Relaxed structures from a DFT study of Ni(CH3NC(CH3)NCH2)(Me-amd) adsorbed on Al-terminated Ni2Al3(10-11)

They can include metastable forms and reference structures, such as a clean host or a free molecule. Learned potentials proposed many of the starting structures, and made any amorphous part.

A slab (Al96C8H17N4Ni49), relaxed in rev-vdW-DF2 with the first 80 atoms held:
174
Lattice="14.4624 0 0 -5.5086 13.3723 0 0 0 27.5" pbc="T T F"
Al 3.022 0.398 6
Al 11.372 2.069 6
Al 5.26 3.741 6
Al -0.852 5.412 6
Al 7.498 7.084 6
Al 1.386 8.755 6
Al 9.737 10.427 6
Al 3.625 12.099 6
Al 5.679 1.039 6.108
Al 8.526 1.554 6.054
Al -0.432 2.711 6.108
Al 2.414 3.226 6.054
Al 7.918 4.382 6.108
Al 10.764 4.897 6.054
Al 1.806 6.054 6.108
Al 4.652 6.569 6.054
Al 10.156 7.725 6.108
Al -1.46 8.24 6.054
Al 4.044 9.397 6.108
Al 6.891 9.912 6.054
Al -2.068 11.068 6.108
Al 0.779 11.583 6.054
Al 6.283 12.74 6.108
Al -5.333 13.255 6.054
Ni 1.365 1.507 7.418
Ni 9.716 3.178 7.418
Ni 3.604 4.85 7.418
Ni -2.508 6.521 7.418
Ni 5.842 8.193 7.418
Ni -0.27 9.864 7.418
Ni 8.081 11.536 7.418
Ni 1.969 13.207 7.418
Ni 10.133 0.478 7.528
Ni 4.022 2.149 7.528
Ni 12.372 3.821 7.528
Ni 6.26 5.492 7.528
Ni 0.148 7.164 7.528
Ni 8.498 8.835 7.528
Ni 2.386 10.507 7.528
Ni -3.725 12.178 7.528
Al 5.819 0.945 8.839
Al -0.292 2.617 8.839
Al 8.058 4.288 8.839
Al 1.946 5.96 8.839
Al 10.296 7.631 8.839
Al 4.184 9.303 8.839
Al -1.928 10.974 8.839
Al 6.423 12.646 8.839
Al 2.973 0.43 8.892
Al 8.477 1.587 8.946
Al 11.324 2.102 8.892
Al 2.365 3.258 8.946
Al 5.212 3.773 8.892
Al 10.716 4.929 8.946
Al -0.9 5.445 8.892
Al 4.604 6.601 8.946
Al 7.45 7.116 8.892
Al -1.508 8.273 8.946
Al 1.338 8.788 8.892
Al 6.843 9.944 8.946
Al 9.689 10.459 8.892
Al 0.73 11.616 8.946
Al 3.577 12.131 8.892
Al -5.381 13.287 8.946
Ni 10.275 0.383 10.257
Ni 4.163 2.054 10.257
Ni 12.514 3.726 10.257
Ni 6.402 5.397 10.257
Ni 0.29 7.069 10.257
Ni 8.64 8.74 10.257
Ni 2.529 10.412 10.257
Ni -3.583 12.083 10.257
Ni 12.932 1.025 10.366
Ni 6.82 2.696 10.366
Ni 0.708 4.368 10.366
Ni 9.058 6.04 10.366
Ni 2.946 7.711 10.366
Ni -3.166 9.383 10.366
Ni 5.185 11.054 10.366
Ni -0.927 12.726 10.366
Al 8.585 1.487 11.639
Al 10.843 4.838 11.645
Al 4.733 6.522 11.62
Al -1.376 8.196 11.649
Al 6.969 9.848 11.638
Al -5.255 13.198 11.639
Al 2.914 0.463 11.725
Al -0.32 2.642 11.704
Al 2.499 3.177 11.652
Al 8.027 4.298 11.727
Al 1.917 5.983 11.719
Al 10.271 7.643 11.715
Al -1.951 10.998 11.713
Al 0.891 11.523 11.72
Al 6.408 12.654 11.695
Al 5.776 0.976 11.773
Al 11.281 2.118 11.79
Al 5.179 3.813 11.759
Al -0.936 5.474 11.781
Al 7.421 7.13 11.772
Al 1.288 8.807 11.777
Al 4.133 9.335 11.756
Al 9.65 10.482 11.773
Al 3.556 12.171 11.81
Ni 13.103 0.915 13.174
Ni 1.257 1.581 13.243
Ni 6.989 2.563 13.239
Ni 0.888 4.261 13.22
Ni 3.511 4.893 13.232
Ni 9.245 5.914 13.211
Ni 3.154 7.584 13.203
Ni 5.783 8.233 13.244
Ni -3.011 9.273 13.177
Ni 5.359 10.928 13.194
Ni -0.761 12.633 13.177
Ni 9.631 3.228 13.277
Ni -2.579 6.588 13.29
Ni -0.363 9.954 13.263
Ni 8.012 11.602 13.257
Ni 1.874 13.213 13.292
Al 3.023 0.409 14.379
Al 8.814 1.298 14.358
Al 2.674 3.046 14.446
Al 11.068 4.693 14.414
Al 4.96 6.335 14.355
Al -1.188 8.125 14.431
Al 7.161 9.75 14.402
Al 6.178 12.778 14.41
Al -5.083 13.106 14.424
Al 11.37 2.018 14.522
Al -0.537 2.78 14.454
Al 5.238 3.682 14.451
Al 7.834 4.42 14.482
Al -0.798 5.46 14.497
Al 1.777 6.131 14.481
Al 7.533 7.078 14.483
Al 10.098 7.781 14.471
Al 1.451 8.853 14.452
Al 9.766 10.443 14.487
Al -2.12 11.117 14.472
Al 4.155 9.33 14.639
Al 3.539 11.904 14.585
Al 5.719 1.018 14.674
Al 0.795 11.557 14.789
Ni 2.386 10.265 15.972
N 0.373 12.292 16.536
C 5.546 0.346 16.598
N 4.568 9.539 16.59
N 3.951 11.794 16.601
H 4.619 7.462 16.829
H 8.448 0.228 16.862
H 4.511 0.528 16.953
C 4.491 10.728 17.229
H 6.219 0.886 17.294
C 4.956 8.361 17.369
C 3.639 12.964 17.425
H 6.051 8.278 17.485
N 1.234 10.421 17.544
H 10.044 0.198 17.64
C 0.501 11.521 17.638
H 1.825 8.578 18.325
H 4.482 8.34 18.363
H 3.145 12.686 18.37
C 1.202 9.435 18.613
C 4.993 10.858 18.643
H 0.183 9.049 18.803
H 5.815 10.159 18.834
H 5.352 11.876 18.834
H -0.739 12.828 18.831
C -0.189 11.886 18.924
H -0.9 11.091 19.204
H 4.192 10.645 19.37
H 1.589 9.833 19.571
H 0.53 11.977 19.754

A slab (Al96C8H17N4Ni49), relaxed in rev-vdW-DF2 with the first 80 atoms held:
174
Lattice="14.4624 0 0 -5.5086 13.3723 0 0 0 27.5" pbc="T T F"
Al 3.022 0.398 6
Al 11.372 2.069 6
Al 5.26 3.741 6
Al -0.852 5.412 6
Al 7.498 7.084 6
Al 1.386 8.755 6
Al 9.737 10.427 6
Al 3.625 12.099 6
Al 5.679 1.039 6.108
Al 8.526 1.554 6.054
Al -0.432 2.711 6.108
Al 2.414 3.226 6.054
Al 7.918 4.382 6.108
Al 10.764 4.897 6.054
Al 1.806 6.054 6.108
Al 4.652 6.569 6.054
Al 10.156 7.725 6.108
Al -1.46 8.24 6.054
Al 4.044 9.397 6.108
Al 6.891 9.912 6.054
Al -2.068 11.068 6.108
Al 0.779 11.583 6.054
Al 6.283 12.74 6.108
Al -5.333 13.255 6.054
Ni 1.365 1.507 7.418
Ni 9.716 3.178 7.418
Ni 3.604 4.85 7.418
Ni -2.508 6.521 7.418
Ni 5.842 8.193 7.418
Ni -0.27 9.864 7.418
Ni 8.081 11.536 7.418
Ni 1.969 13.207 7.418
Ni 10.133 0.478 7.528
Ni 4.022 2.149 7.528
Ni 12.372 3.821 7.528
Ni 6.26 5.492 7.528
Ni 0.148 7.164 7.528
Ni 8.498 8.835 7.528
Ni 2.386 10.507 7.528
Ni -3.725 12.178 7.528
Al 5.819 0.945 8.839
Al -0.292 2.617 8.839
Al 8.058 4.288 8.839
Al 1.946 5.96 8.839
Al 10.296 7.631 8.839
Al 4.184 9.303 8.839
Al -1.928 10.974 8.839
Al 6.423 12.646 8.839
Al 2.973 0.43 8.892
Al 8.477 1.587 8.946
Al 11.324 2.102 8.892
Al 2.365 3.258 8.946
Al 5.212 3.773 8.892
Al 10.716 4.929 8.946
Al -0.9 5.445 8.892
Al 4.604 6.601 8.946
Al 7.45 7.116 8.892
Al -1.508 8.273 8.946
Al 1.338 8.788 8.892
Al 6.843 9.944 8.946
Al 9.689 10.459 8.892
Al 0.73 11.616 8.946
Al 3.577 12.131 8.892
Al -5.381 13.287 8.946
Ni 10.275 0.383 10.257
Ni 4.163 2.054 10.257
Ni 12.514 3.726 10.257
Ni 6.402 5.397 10.257
Ni 0.29 7.069 10.257
Ni 8.64 8.74 10.257
Ni 2.529 10.412 10.257
Ni -3.583 12.083 10.257
Ni 12.932 1.025 10.366
Ni 6.82 2.696 10.366
Ni 0.708 4.368 10.366
Ni 9.058 6.04 10.366
Ni 2.946 7.711 10.366
Ni -3.166 9.383 10.366
Ni 5.185 11.054 10.366
Ni -0.927 12.726 10.366
Al 8.601 1.488 11.65
Al 10.838 4.835 11.636
Al -1.382 8.213 11.647
Al 6.962 9.853 11.631
Al 2.922 0.486 11.729
Al 5.8 0.956 11.716
Al -0.316 2.644 11.72
Al 2.499 3.199 11.652
Al 8.024 4.312 11.736
Al 1.889 5.977 11.75
Al 4.756 6.496 11.669
Al 7.427 7.149 11.746
Al 10.274 7.652 11.711
Al 0.876 11.518 11.715
Al 6.4 12.653 11.713
Al -5.256 13.203 11.661
Al 11.291 2.116 11.789
Al 5.176 3.784 11.775
Al -0.951 5.468 11.779
Al 1.275 8.816 11.763
Al 4.136 9.345 11.754
Al 9.628 10.479 11.762
Al -1.983 11.014 11.764
Al 3.556 12.16 11.829
Ni 3.085 7.598 13.021
Ni 13.102 0.905 13.232
Ni 7.006 2.586 13.198
Ni 9.255 5.902 13.201
Ni 5.781 8.218 13.202
Ni -3.017 9.29 13.224
Ni 5.365 10.896 13.22
Ni -0.785 12.624 13.173
Ni 1.261 1.595 13.257
Ni 9.647 3.206 13.293
Ni 0.911 4.281 13.256
Ni 3.56 4.921 13.265
Ni -2.598 6.597 13.253
Ni -0.352 9.972 13.254
Ni 7.98 11.601 13.258
Ni 1.847 13.228 13.301
Al 3.01 0.404 14.385
Al 8.797 1.283 14.416
Al 2.72 3.059 14.414
Al 11.129 4.693 14.39
Al 7.46 6.987 14.422
Al -1.206 8.135 14.399
Al 7.184 9.683 14.378
Al -5.066 13.084 14.444
Al 5.595 1.106 14.461
Al 11.375 2.023 14.511
Al -0.541 2.827 14.459
Al 5.326 3.817 14.472
Al 7.925 4.378 14.519
Al -0.729 5.551 14.479
Al 10.042 7.79 14.453
Al 1.438 8.864 14.469
Al 9.748 10.463 14.455
Al 3.518 11.864 14.544
Al 6.133 12.757 14.451
Al 1.941 6.137 14.634
Al 4.77 6.519 14.598
Al 4.081 9.153 14.651
Al -2.063 11.058 14.656
Al 0.792 11.544 14.793
Ni 2.536 10.322 16.005
N 4.069 7.593 16.064
C 2.652 7.167 16.359
N 1.768 8.387 16.357
N -0.036 11.64 16.53
C -1.493 11.471 16.574
H 5.833 8.369 16.924
H -2.017 12.39 16.91
H -0.01 9.189 17.121
H 0.059 7.41 17.188
C 4.868 7.949 17.255
C 0.659 8.337 17.306
H -1.783 10.667 17.28
H 3.301 5.496 17.545
C 2.589 6.332 17.633
N 1.96 11.299 17.594
C 0.704 11.687 17.669
H 1.591 5.893 17.773
H 5.089 7.077 17.892
H 4.353 8.712 17.863
H 0.998 8.393 18.356
H 3.87 11.174 18.423
H 2.841 6.895 18.55
C 2.86 11.487 18.719
H -0.91 12.557 18.811
C 0.103 12.169 18.96
H 2.921 12.543 19.041
H 0.726 12.967 19.392
H 2.562 10.882 19.596
H 0.059 11.357 19.704

A slab (Al96C8H17N4Ni49), relaxed in rev-vdW-DF2 with the first 80 atoms held:
174
Lattice="14.4624 0 0 -5.5086 13.3723 0 0 0 27.5" pbc="T T F"
Al 3.022 0.398 6
Al 11.372 2.069 6
Al 5.26 3.741 6
Al -0.852 5.412 6
Al 7.498 7.084 6
Al 1.386 8.755 6
Al 9.737 10.427 6
Al 3.625 12.099 6
Al 5.679 1.039 6.108
Al 8.526 1.554 6.054
Al -0.432 2.711 6.108
Al 2.414 3.226 6.054
Al 7.918 4.382 6.108
Al 10.764 4.897 6.054
Al 1.806 6.054 6.108
Al 4.652 6.569 6.054
Al 10.156 7.725 6.108
Al -1.46 8.24 6.054
Al 4.044 9.397 6.108
Al 6.891 9.912 6.054
Al -2.068 11.068 6.108
Al 0.779 11.583 6.054
Al 6.283 12.74 6.108
Al -5.333 13.255 6.054
Ni 1.365 1.507 7.418
Ni 9.716 3.178 7.418
Ni 3.604 4.85 7.418
Ni -2.508 6.521 7.418
Ni 5.842 8.193 7.418
Ni -0.27 9.864 7.418
Ni 8.081 11.536 7.418
Ni 1.969 13.207 7.418
Ni 10.133 0.478 7.528
Ni 4.022 2.149 7.528
Ni 12.372 3.821 7.528
Ni 6.26 5.492 7.528
Ni 0.148 7.164 7.528
Ni 8.498 8.835 7.528
Ni 2.386 10.507 7.528
Ni -3.725 12.178 7.528
Al 5.819 0.945 8.839
Al -0.292 2.617 8.839
Al 8.058 4.288 8.839
Al 1.946 5.96 8.839
Al 10.296 7.631 8.839
Al 4.184 9.303 8.839
Al -1.928 10.974 8.839
Al 6.423 12.646 8.839
Al 2.973 0.43 8.892
Al 8.477 1.587 8.946
Al 11.324 2.102 8.892
Al 2.365 3.258 8.946
Al 5.212 3.773 8.892
Al 10.716 4.929 8.946
Al -0.9 5.445 8.892
Al 4.604 6.601 8.946
Al 7.45 7.116 8.892
Al -1.508 8.273 8.946
Al 1.338 8.788 8.892
Al 6.843 9.944 8.946
Al 9.689 10.459 8.892
Al 0.73 11.616 8.946
Al 3.577 12.131 8.892
Al -5.381 13.287 8.946
Ni 10.275 0.383 10.257
Ni 4.163 2.054 10.257
Ni 12.514 3.726 10.257
Ni 6.402 5.397 10.257
Ni 0.29 7.069 10.257
Ni 8.64 8.74 10.257
Ni 2.529 10.412 10.257
Ni -3.583 12.083 10.257
Ni 12.932 1.025 10.366
Ni 6.82 2.696 10.366
Ni 0.708 4.368 10.366
Ni 9.058 6.04 10.366
Ni 2.946 7.711 10.366
Ni -3.166 9.383 10.366
Ni 5.185 11.054 10.366
Ni -0.927 12.726 10.366
Al 10.829 4.837 11.646
Al 4.711 6.516 11.646
Al 6.977 9.853 11.649
Al 0.854 11.549 11.624
Al -5.249 13.215 11.649
Al 8.628 1.48 11.681
Al -0.313 2.633 11.716
Al 2.509 3.153 11.712
Al 5.167 3.832 11.725
Al 8.052 4.295 11.688
Al -0.963 5.472 11.732
Al 10.261 7.656 11.719
Al -1.375 8.191 11.657
Al 4.16 9.306 11.719
Al -1.942 10.998 11.717
Al 3.527 12.14 11.727
Al 6.383 12.672 11.741
Al 2.93 0.439 11.811
Al 5.748 0.984 11.774
Al 11.289 2.134 11.786
Al 1.887 6.005 11.772
Al 7.403 7.131 11.791
Al 1.306 8.838 11.768
Al 9.661 10.489 11.78
Ni 6.983 2.575 13.112
Ni 13.091 0.902 13.202
Ni 0.865 4.276 13.176
Ni 3.482 4.873 13.246
Ni 9.221 5.92 13.205
Ni -2.62 6.579 13.248
Ni -2.982 9.28 13.218
Ni 5.377 10.929 13.19
Ni -0.708 12.615 13.25
Ni 1.924 13.267 13.211
Ni 1.281 1.606 13.293
Ni 9.599 3.213 13.319
Ni 3.12 7.578 13.259
Ni 5.744 8.238 13.299
Ni -0.363 9.928 13.258
Ni 8.036 11.597 13.284
Al 5.119 3.499 14.345
Al 1.156 11.354 14.34
Al 7.726 4.439 14.383
Al 11.048 4.682 14.408
Al -0.842 5.436 14.393
Al 4.952 6.275 14.384
Al -1.213 8.066 14.448
Al 7.157 9.736 14.43
Al 3.732 12.217 14.379
Al -4.978 13.104 14.418
Al 3.176 0.6 14.508
Al 11.292 1.956 14.488
Al -0.55 2.774 14.457
Al 7.509 7.075 14.515
Al 10.087 7.77 14.476
Al 1.354 8.692 14.463
Al 3.913 9.501 14.453
Al 9.768 10.423 14.5
Al -2.149 11.194 14.462
Al 6.32 12.722 14.543
Al 5.889 0.959 14.734
Al 8.565 1.494 14.655
Al 1.841 6.035 14.683
Al 2.435 3.209 14.775
Ni 4.258 2.075 16.04
N 7.307 1.291 16.265
N 2.033 3.901 16.52
C 1.723 5.332 16.602
H 2.295 12.638 16.651
C 7 2.449 17.035
H 0.703 5.529 16.992
N 5.758 2.835 17.11
C 7.595 0.187 17.218
H 2.432 5.853 17.277
N 2.909 2.042 17.51
H 9.087 2.683 17.526
H 5.957 4.912 17.502
C 2.122 3.096 17.607
H 8.136 4.188 17.622
H 8.48 0.402 17.84
C 8.113 3.103 17.809
H 6.724 0.009 17.873
C 5.465 4.018 17.925
H 4.383 4.187 17.927
H 3.577 0.207 18.239
C 2.926 1.034 18.555
H 1.926 0.611 18.756
H 0.742 4.296 18.755
H 7.972 2.968 18.896
C 1.34 3.386 18.859
H 5.809 3.885 18.964
H 0.665 2.544 19.079
H 3.323 1.43 19.51
H 2.007 3.498 19.729

A slab (Al96C8H17N4Ni49), relaxed in rev-vdW-DF2 with the first 80 atoms held:
174
Lattice="14.4624 0 0 -5.5086 13.3723 0 0 0 27.5" pbc="T T F"
Al 3.022 0.398 6
Al 11.372 2.069 6
Al 5.26 3.741 6
Al -0.852 5.412 6
Al 7.498 7.084 6
Al 1.386 8.755 6
Al 9.737 10.427 6
Al 3.625 12.099 6
Al 5.679 1.039 6.108
Al 8.526 1.554 6.054
Al -0.432 2.711 6.108
Al 2.414 3.226 6.054
Al 7.918 4.382 6.108
Al 10.764 4.897 6.054
Al 1.806 6.054 6.108
Al 4.652 6.569 6.054
Al 10.156 7.725 6.108
Al -1.46 8.24 6.054
Al 4.044 9.397 6.108
Al 6.891 9.912 6.054
Al -2.068 11.068 6.108
Al 0.779 11.583 6.054
Al 6.283 12.74 6.108
Al -5.333 13.255 6.054
Ni 1.365 1.507 7.418
Ni 9.716 3.178 7.418
Ni 3.604 4.85 7.418
Ni -2.508 6.521 7.418
Ni 5.842 8.193 7.418
Ni -0.27 9.864 7.418
Ni 8.081 11.536 7.418
Ni 1.969 13.207 7.418
Ni 10.133 0.478 7.528
Ni 4.022 2.149 7.528
Ni 12.372 3.821 7.528
Ni 6.26 5.492 7.528
Ni 0.148 7.164 7.528
Ni 8.498 8.835 7.528
Ni 2.386 10.507 7.528
Ni -3.725 12.178 7.528
Al 5.819 0.945 8.839
Al -0.292 2.617 8.839
Al 8.058 4.288 8.839
Al 1.946 5.96 8.839
Al 10.296 7.631 8.839
Al 4.184 9.303 8.839
Al -1.928 10.974 8.839
Al 6.423 12.646 8.839
Al 2.973 0.43 8.892
Al 8.477 1.587 8.946
Al 11.324 2.102 8.892
Al 2.365 3.258 8.946
Al 5.212 3.773 8.892
Al 10.716 4.929 8.946
Al -0.9 5.445 8.892
Al 4.604 6.601 8.946
Al 7.45 7.116 8.892
Al -1.508 8.273 8.946
Al 1.338 8.788 8.892
Al 6.843 9.944 8.946
Al 9.689 10.459 8.892
Al 0.73 11.616 8.946
Al 3.577 12.131 8.892
Al -5.381 13.287 8.946
Ni 10.275 0.383 10.257
Ni 4.163 2.054 10.257
Ni 12.514 3.726 10.257
Ni 6.402 5.397 10.257
Ni 0.29 7.069 10.257
Ni 8.64 8.74 10.257
Ni 2.529 10.412 10.257
Ni -3.583 12.083 10.257
Ni 12.932 1.025 10.366
Ni 6.82 2.696 10.366
Ni 0.708 4.368 10.366
Ni 9.058 6.04 10.366
Ni 2.946 7.711 10.366
Ni -3.166 9.383 10.366
Ni 5.185 11.054 10.366
Ni -0.927 12.726 10.366
Al 8.61 1.52 11.637
Al 2.491 3.165 11.64
Al 4.728 6.506 11.643
Al 0.861 11.534 11.648
Al -5.246 13.207 11.63
Al 5.793 0.972 11.734
Al -0.332 2.644 11.735
Al 10.869 4.852 11.727
Al 1.901 5.984 11.732
Al 7.392 7.158 11.724
Al -1.384 8.158 11.71
Al 1.289 8.827 11.748
Al 4.154 9.324 11.703
Al 6.967 9.864 11.651
Al 9.64 10.503 11.742
Al -1.946 10.986 11.71
Al 6.391 12.662 11.699
Al 2.945 0.447 11.78
Al 11.279 2.129 11.751
Al 5.164 3.787 11.757
Al 8.009 4.335 11.78
Al -0.948 5.474 11.774
Al 10.252 7.647 11.766
Al 3.543 12.16 11.783
Ni 13.122 0.896 13.159
Ni 7.015 2.582 13.221
Ni 9.67 3.267 13.241
Ni 0.888 4.237 13.202
Ni 3.526 4.903 13.248
Ni 9.215 5.927 13.249
Ni 3.123 7.58 13.18
Ni 5.73 8.264 13.237
Ni -3.039 9.293 13.178
Ni 5.349 10.939 13.219
Ni 7.965 11.606 13.242
Ni -0.735 12.609 13.211
Ni 1.305 1.55 13.271
Ni -2.586 6.583 13.305
Ni -0.384 9.892 13.297
Ni 1.897 13.257 13.287
Al 8.88 1.378 14.376
Al 11.473 2.18 14.427
Al 2.686 3.062 14.431
Al 5.293 3.753 14.443
Al 4.92 6.398 14.439
Al 7.497 7.085 14.368
Al 1.316 8.623 14.417
Al 3.912 9.439 14.447
Al 7.132 9.733 14.442
Al 9.692 10.4 14.408
Al -2.188 11.141 14.441
Al 1.067 11.348 14.41
Al 6.187 12.847 14.439
Al -5.062 13.059 14.404
Al 3.065 0.406 14.494
Al 5.646 1.09 14.499
Al -0.425 2.684 14.531
Al -0.827 5.349 14.463
Al 1.799 6.04 14.528
Al 3.639 12.086 14.506
Al 10.214 7.71 14.643
Al 7.926 4.335 14.688
Al -1.406 8.23 14.681
Al 10.783 4.818 14.792
Ni -2.269 6.341 15.889
C 8.631 4.088 16.591
N 10.019 4.551 16.556
N 10.409 7.979 16.598
N -1.789 8.552 16.637
H 8.548 3.012 16.86
H 8.599 6.965 16.867
H 0.275 8.646 16.962
C -2.999 8.524 17.229
H 8.037 4.65 17.337
C 9.224 7.688 17.412
N 11.923 5.368 17.533
C -0.649 8.99 17.451
H -0.593 10.09 17.53
C 10.795 4.676 17.649
H 8.608 8.587 17.588
H -0.692 5.946 18.315
H 9.495 7.23 18.376
H -0.671 8.556 18.462
C -1.563 5.346 18.611
C -3.165 9.094 18.612
H -1.199 4.325 18.829
H 10.264 9.413 18.784
H -2.508 9.959 18.757
H 9.441 3.54 18.889
C 10.42 4.024 18.951
H 11.171 3.261 19.214
H -2.91 8.347 19.383
H -1.962 5.765 19.555
H 10.404 4.754 19.776
